compound & space group & case & method & m_c* (electrons, n = 10¹⁸ cm⁻³, T = 300 K) [mₑ] & Fermi surface complexity factor at an electron concentration of 10¹⁸ cm⁻³ and 300 K & n-type PF_max (best axis, 300 K, τ = 10 fs) [μW/(cm K²)] & inertial effective mass at room temperature for hole doping of 10¹⁸ cm⁻³ [mₑ] & N_v*K* (p = 10¹⁸ cm⁻³, T = 300 K) & maximum p-type power factor along the best axis at room temperature (τ = 10 fs) [μW/(cm K²)] \\
\hline
Zn4P2Se & I-4m2 & temperature: 300, doping: 18 & r²SCAN & 0.17 & 1.0 & 10.6 & 0.40 & 3.3 & 11.9 \\